Calculated properties

MgMnW2O8 (space group P2), spins up-up-down
functional: PBEsol+SOC
largest single-site spin moment (m_max): 4.263 μ_B
maximum on-site orbital magnetic moment (absolute value): 0.011 μ_B
energy relative to the ferromagnetically initialized state: -20.39 meV per Mn atom

triclinic C₁₂H₁₂Cl₄N₂Ni (space group P-1)
functional: rVV10
average electron effective mass: 0.99 m_e